Simulation summary

Q: What does perturbation theory (r²SCAN) give for tetragonal CaSnF4 [No. 123]?
A: The high-frequency dielectric constant used as input to AMSET is 3.0.

Q: What does r²SCAN+U give for Li5Ni3Ti2O10 [P-1]?
A: The heat of formation is -2.3 eV per atom.

Task: estimate the r²SCAN+U result for CdCoP2O7 [C2].
Answer: largest site-resolved magnetic moment 2.65 Bohr magnetons, μ0M 0.00 T and min(E_non-FM) − EFM -2 meV per magnetic atom

Q: What does optB86b-vdW give for beta-gallium sesquiselenide [No. 9]?
A: The net magnetic moment μ is 0.0 μ_B/atom.

Task: estimate the r²SCAN result for orthorhombic Zr4CuO2 [No. 63].
Answer: crystal density 7.21 g/cc, formation energy with respect to competing phases 52 meV atom⁻¹, crystal binding energy relative to isolated atoms 6.31 eV per atom and Fermi-level density of states 0.45 per eV per atom

Task: estimate the Ziman's formula (on r²SCAN's electron-phonon coupling, with PBEsol's spin-orbit correction) result for rhombohedral Ba2Pt [No. 166].
Answer: temperature coefficient of the phonon-limited resistivity at room temperature (r2SCAN, with any spin-orbit correction) 0.338 % per K

Q: What does r²SCAN+rVV10 give for the (111) facet of orthorhombic LaGeBi [No. 63]?
A: The work function Φ is 3.7 eV.

Q: What does phonons at Γ and the response to a field (r²SCAN+rVV10) give for AgGaTe2 [I-42d]?
A: The DC dielectric constant specified in the AMSET settings is 12.0 and the effective polar-mode energy Epo is 23 meV.